Crystal  System  Theory  Remark  N 1s binding energy (referenced to the Fermi level, calibrated to one measured line) [eV]
uncovered (100) face of copper  N atom (in C6H16NSi; bonded to 2 C and Si) of reacted SiH3(NiPr2) (split into C6H16NSi (on Cu) and H (on Cu)), θ = 0.99 nm⁻²  PBEsol ΔSCF on r2SCAN+rVV10 geometries  its lab check passed, but had no case like this; other products may be lower  398.06